1. Sn2GeSiO8 in Pm, +1.5% biaxial strain in the (001) plane, other dimensions held: rigid-ion Morse (force field) strain energy 7.680 meV per atom, mean biaxial stress (tension positive) 7.629 GPa